Computed values

At the r2SCAN+rVV10 level, the Agᵢ defect in 2H-molybdenum diselenide (No. 194) (remark: the spin is unsure; a lower state may be missing) shows a number of unpaired electrons per defect of charge +1 of 0.0, a number of unpaired electrons per defect of charge 0 of 1 and an Ag site-projected magnetic moment inside the PAW augmentation sphere, defect charge 0 of 0.06 μ_B. At the r²SCAN level, the P_O defect in α-niobium dioxide (No. 88) (occupying 16f with 3 Nb neighbours at an average 2.04 Å) (remark: a lower state may be missing) shows a number of unpaired electrons per defect of charge +1 of 0.0 and a number of unpaired electrons per defect of charge -1 of 0.0. According to r²SCAN, interstitial Si in BN (F-43m) (remark: the spin is unsure; a lower state may be missing; the guest may have taken a host atom's site) has a number of unpaired electrons per defect of charge +4 of 0.0, a number of unpaired electrons per defect of charge +2 of 0.0, a number of unpaired electrons per defect of charge +1 of 1, a number of unpaired electrons per defect of charge 0 of 0.0, a number of unpaired electrons per defect of charge -1 of 1 and a Si site-projected magnetic moment inside the PAW augmentation sphere, defect charge +1 of 0.06 μ_B. At the r²SCAN level, the Niᵢ defect in cubic ordered Ga₀.₇₅Al₀.₂₅P (No. 215) (chemically ordered alloy) (remark: a lower state may be missing) shows a number of unpaired electrons per defect of charge +1 of 1, a number of unpaired electrons per defect of charge 0 of 0.0 and a Ni site-projected magnetic moment inside the PAW augmentation sphere, defect charge +1 of 0.61 μ_B. According to r2SCAN+rVV10, interstitial Cr in GaAlSb2 (P-4m2) (an ordered alloy) (remark: a lower state may be missing) has a number of unpaired electrons per defect of charge +1 of 5 and a Cr site-projected magnetic moment inside the PAW augmentation sphere, defect charge +1 of 3.70 μ_B. According to r2SCAN+rVV10, the Feᵢ defect in wurtzite cadmium selenide (No. 186) (remark: a lower state may be missing) has a number of unpaired electrons per defect of charge +2 of 4, a number of unpaired electrons per defect of charge +1 of 3, a Fe site-projected magnetic moment inside the PAW augmentation sphere, defect charge +2 of 3.36 μ_B and a Fe site-projected magnetic moment inside the PAW augmentation sphere, defect charge +1 of 2.88 μ_B. According to r²SCAN, Ag on Zn's site in MgZnO2 (Pmc21) (an ordered alloy) (remark: the spin is unsure) has a number of unpaired electrons per defect of charge +1 of 2, a number of unpaired electrons per defect of charge 0 of 1, a number of unpaired electrons per defect of charge -1 of 0.0, an Ag site-projected magnetic moment inside the PAW augmentation sphere, defect charge +1 of 0.54 μ_B and an Ag site-projected magnetic moment inside the PAW augmentation sphere, defect charge 0 of 0.36 μ_B. According to r2SCAN+rVV10, Ni on Sb's site in rhombohedral Sb2Te3 (R-3m) has a number of unpaired electrons per defect of charge -1 of 2, a number of unpaired electrons per defect of charge -3 of 0.0 and a Ni site-projected magnetic moment inside the PAW augmentation sphere, defect charge -1 of 1.21 μ_B.